Simulation summary

crystal	symmetry	functional	formation energy from the elements [eV per atom]
SbTe2	P-3m1, No. 164	r²SCAN+rVV10	-0.04
CuZn2GaS4	I-42m	r²SCAN	-0.84
CAsOF7	Cm, No. 8	rev-vdW-DF2	-1.90
Cs4AgCl3	Pm-3m, No. 221	r²SCAN	-1.62